DFT results

magnesium titanium oxide (Mg6TiO8) in Fm-3m, #225 / LDA+U / static dielectric constant 11